Simulation summary

Q: What does HSE06-D3(BJ)//r2SCAN+rVV10 with a ωB97M-V cluster correction give for the reaction O-H* + Hf(NEtMe)4 → O-Hf(NEtMe)3* + HNEtMe (first ligand exchange) on Si(100)-(2×1) with 0.5 ML OH and 0.5 ML H, one of each per dimer, every OH on the same side of the dimer row (1.18 nm² cell) (remark: not checked against measurements)?
A: The overall reaction energy, from separated reactants to separated products is -1.77 eV, the reaction energy ΔE, separated reactants → adsorbed products (before desorption) is -2.47 eV and the energy cost of desorbing the gaseous product from the surface is 0.70 eV.

Q: What does optB88-vdW//rev-vdW-DF2 give for the reaction SiBr2I2* → SiBr2I* + I* on Si-terminated Mo3Si(110) (remark: not checked against measurements)?
A: The energy of reaction with all species adsorbed separately is -0.47 eV.